First-principles data

Formula  System  Theory  Remark  Bader charge of C (ground state) [e]  Bader charge of C (with the core hole, counting its charge) [e]  Adsorbate's gain of Bader electrons with the core hole (which overstates the charge transfer)
dehydrated amorphous SiO2 with strained, exposed Si sites and 1.4 free OH/nm²  C atom (in C4H10O3P; bonded to 2 H and 2 C; C-C 1.52 Å) of reacted BuPO3H2 (split into C4H10O3P (on Si) and H (on O)), surface coverage 0.69 nm⁻²  r²SCAN on r²SCAN+rVV10 geometries  one small patch, and a learned potential made the glass; the surface is metastable, as it has a lower form; other products may be lower  0.08  -1.09  0.05